Calculated properties

GGA-PBEsol gives ordered Pt2Ge0.25Si0.75 in Pm a ⟨d⟩ from the Pt site to its 13 NNs of 2.859 Å.